Computed values

Formula  Case  Theory  Remark  Activation energy from the adsorbed state [eV]  Transition state energy with respect to the isolated reactants [eV]  Reverse reaction barrier [eV]  Overall reaction barrier, maximum energy rise from any state to a subsequent state [eV]
4H-SiC(000-1) with bilayer-height steps and H termination away from the reaction site  reaction C3H8(g) → CH(CH3)2* + H* (dissociative adsorption; CH(CH3)2 goes to the Si atom and H to the C atom) at an atom of a step's edge and a top atom bonded to it (bare Si and bare C), periodic surface cell, 2.62 nm²  ωB97M-V//r2SCAN+rVV10  r2SCAN+rVV10 missed its lab check on barriers  1.73  1.27  3.71  1.73